## Rb2ThPbSeS3 [Pm], using the K2ThPbSeS3 cell parameters
r²SCAN results
average nearest-neighbor distance: 2.931 Å
avg. NN distance at the Rb site (6 neighbors): 3.303 Å

## NaSbF6 (sodium hexafluoroantimonate) [R-3], using the NaBiF6 cell parameters
r²SCAN results
average nearest-neighbor distance: 1.946 Å
avg. NN distance at the Sb site (6 neighbors): 1.897 Å

## InZrAg [P63/mmc], using the MgZrAg cell parameters
r²SCAN results
average nearest-neighbor distance: 2.833 Å
avg. NN distance at the In site (11 neighbors): 3.013 Å

## Cr2Ni [Fmmm], using the Nb2Ni cell parameters
r²SCAN results
average nearest-neighbor distance: 2.715 Å
avg. NN distance at the Cr site (12 neighbors): 2.808 Å

## zincblende magnesium selenide, (001)-plane biaxial strain: +3%, cell clamped out of plane
r²SCAN results
average nearest-neighbor distance: 2.627 Å
shortest bond length from Se to its first coordination sphere: 2.627 Å
distance from selenium to the furthest atom in its first coordination sphere: 2.627 Å

## WO3 (tungsten(VI) oxide) [P-421m]
HSE results
remark: doubtful: two programs disagree under PBEsol
average nearest-neighbor distance: 1.772 Å

## TaWAs2 [Imm2], using the TaNbAs2 cell parameters
r²SCAN results
average nearest-neighbor distance: 2.615 Å
avg. NN distance at the W site (6 neighbors): 2.610 Å

## Ba2IrZnO6 [Fm-3m], (001)-plane biaxial strain: +2%, cell clamped out of plane
r²SCAN results
remark: not the ground state
average nearest-neighbor distance: 2.155 Å
shortest bond length from O to its first coordination sphere: 1.952 Å
distance from oxygen to the furthest atom in its first coordination sphere: 2.175 Å